compound; space group; case; theory; total energy per atom referenced to zero strain [meV/atom]; mean in-plane stress (negative in compression) [GPa]
orthorhombic Hf3NbCN3; Amm2, orthorhombic; ε_biax = -0.5% in the (001) plane; PET-OMAD-S (machine-learned potential); 1.154; -3.284